Crystal  Space group  Case  Functional  Remark  Result
TaMnGe  P-62m  (10-10)-oriented surface, t_film = 16.7 Å  HSE12s  doubtful  WF 4.28 eV
Mg2SiO4  Fd-3m  Zn substituting for Si, 1 in 8  DFT (r2SCAN)  -  total spin moment ms of the cell 2 μB; largest single-site spin moment (m_max) 0.296 μB
LaMn4Al8  I4/mmm  neutral antisite Al on the Mn sublattice (AlMn), vs. pure elements, 26 atoms/cell  MACE-MPA-0 (machine-learned potential)  not the ground state  defect formation enthalpy ΔHf 0.08 eV
ordered GaTe0.375Se0.625  -  As dopant on a Se site (AsSe) (site 1 of 5) in a sheet, dopant: As, 10%  DFT (PBEsol)  -  total spin moment ms of the cell 1 μB; largest single-site spin moment (m_max) 0.189 μB
Heusler TiCo2Al  Fm-3m  (110) surface, 4.1 Å film  WC  -  average DOS within approximately ±0.2 eV of the Fermi level 0.702 states/eV per atom; largest single-site spin moment (m_max) 0.000 μB
Sr2ZnAsBi  Cmc21  neutral Sr vacancy (VSr) (10-fold site), calculated in a cell of 30 atoms  DFT (r2SCAN)  doubtful: the result may have an error that comes from the set-up or the analysis  mean radial shift ⟨Δr⟩ of the defect's first neighbours (negative if inward) 0.168 Å
Heusler MnCo2Si  -  Ca dopant on a Co site (CaCo), 1/16 substitution  PET-OMat-S (machine-learned potential)  -  substitutional energy 3.99 eV
Al3B2N4P  Imm2  -  DFT (r2SCAN)  -  density 3.253 g/cc; mean nearest-neighbour (NN) spacing 1.720 Å; a-axis length 2.820 Å; lattice parameter b 15.82 Å; cell length c 4.338 Å; mean interatomic distance between boron and its 3 nearest neighbouring atoms 1.611 Å
ordered Rb2Al2.5In0.5  Imm2  -  DFT (r2SCAN)  doubtful: the gap is so narrow that the bands may be crossed or inverted  calculated electronic band gap 0.11 eV
Ca2GeS4  Ama2  Al dopant on a Ge site (AlGe), 1/4 substitution  hybrid DFT (HSE06)  doubtful: it includes the strain energy of another functional's geometry  substitutional energy 0.13 eV
Hf8Al2C3N3  P-3m1  neutral N vacancy (VN) (site 1 of 2), vs. pure elements, 48 atoms/cell  MACE-MPA-0 (machine-learned potential)  -  defect formation enthalpy ΔHf 3.27 eV
HfSn3S4Se4  Cm  2D form, 1-layer slab  TM  -  electron affinity χ 5.67 eV
chalcopyrite ZnSnP2  I-42d  V substituting for Sn, 1 in 8  DFT (PBEsol)  -  total spin moment ms of the cell 1 μB; largest single-site spin moment (m_max) 1.035 μB
Ga7P4As3  Cm  Hg dopant on a Ga site (HgGa) (site 7 of 7), 1/14 substitution  hybrid DFT (HSE06)  -  substitutional energy 2.15 eV
ordered ZrIn0.5Al0.5  P4/mmm  (1 1 0)-oriented surface, t_film = 6.5 Å  DFT (PBEsol)  -  γ_surf 1.56 J/m2
Co4Ni  -  slab cut parallel to the (110) plane, slab thickness ca. 8 Å, Miller indices {210} in the underlying cubic lattice, Cu substitution at the outermost Co positions  DFT (PBEsol)  -  WF 4.40 eV
silver(II) sulfate (AgSO4)  P-1  -  rev-vdW-DF2  -  average DOS within approximately ±0.4 eV of the Fermi level 0.316 states/eV per atom
Mg3La4Co2  P2/m  -  hybrid DFT (HSE06)  -  average DOS within approximately ±0.2 eV of the Fermi level 0.774 states/eV per atom
Hf2CuGe  P21/m  -  PET-OMat-S (machine-learned potential)  -  ΔEf -0.46 eV per atom
Ru2CoNi  P-6m2  (11-20)-oriented surface, t_film = 7.8 Å  DFT (r2SCAN)  -  average DOS within approximately ±0.2 eV of the Fermi level 1.288 states/eV per atom; spin polarization near EF -21.95 %; largest single-site spin moment (m_max) 1.952 μB
BaInBi4  F-43m  -  PET-MAD-S 1.6 (machine-learned potential)  -  ΔEf -0.28 eV per atom
In3Ga3P2Sb4  Cm  Pb dopant on an In site (PbIn) (site 1 of 3), 1/9 substitution  r²SCAN+SOC  doubtful: it includes the strain energy of another functional's geometry  substitutional energy 1.03 eV
SrZn2AlSi  I4mm  -  DFT (PBEsol)  -  ΔEf -0.31 eV per atom
Y4Ni3Ga  Pmm2  -  DFT (r2SCAN)  -  average DOS within approximately ±0.4 eV of the Fermi level 0.753 states/eV per atom
CaMgSbI  R-3m  2D form, 2 ML  PBEsol+D3  -  CBM effective mass 0.24 m_0
Sr2HgPBi  P-1  -  DFT (r2SCAN)  -  a-axis length 4.587 Å; lattice parameter b 7.971 Å; cell length c 9.425 Å
Ta6WMo5  Immm  (0 0 1)-oriented surface, t_film = 20.3 Å  DFT (PBEsol)  -  γ_surf 2.97 J/m2
Ru2PtGa4  I4/mmm  Ir dopant on a Pt site (IrPt), 1/4 substitution  r²SCAN+rVV10  -  average DOS within approximately ±0.4 eV of the Fermi level 0.331 states/eV per atom
Al2C  P63/mmc  neutral C vacancy (VC), calculated in a cell of 54 atoms  DFT (PBEsol)  -  average DOS within approximately ±0.4 eV of the Fermi level 0.160 states/eV per atom
Pb3SnSe2Te2  Cm  -  hybrid DFT (HSE06)  -  calculated electronic band gap 0.80 eV
Cs5HF4  I4/m  (1 1 0)-oriented surface, t_film = 20.1 Å  r²SCAN+D3(BJ)-ATM+SOC  doubtful: it includes the strain energy of another functional's geometry  γ_surf 0.28 J/m2
CuBC4N4  P-43m  Zn substituting for C, 1 in 16  r²SCAN+rVV10  -  total spin moment ms of the cell 2 μB; largest single-site spin moment (m_max) 1.084 μB